First-principles data

Within PBEsol on HSE06 geometries, a vacancy of In in bixbyite In2O3 in Ia-3 (charge 0, spin 1/2, on the In site with 6 O at a mean 2.19 Å, about C2 symmetry, nucleus: In with 6 O at 2.11 to 2.22 Å, 4.83 Å from the atom with the most spin, mean of 2 alike) is found to have a quadrupolar coupling constant CQ of ¹¹⁵In of -111 MHz and a Voronoi spin population of the atom of 0.001 electrons.

Within r2SCAN on HSE06 geometries, selenium replacing oxygen in InGaZnO4 in P2/m (Ga and Zn ordered in rows, charge +3, spin 1/2, on the O site with 1 Ga and 3 In at a mean 2.15 Å, about C1 symmetry, nucleus: In with 5 O at 2.08 to 2.25 Å and 1 Se at 2.89 Å, 2.89 Å from the atom with the most spin) (remark: this charge is never the stable one) is found to have a quadrupolar coupling constant CQ of ¹¹⁵In of 198 MHz and a Voronoi spin population of the atom of 0.009 electrons.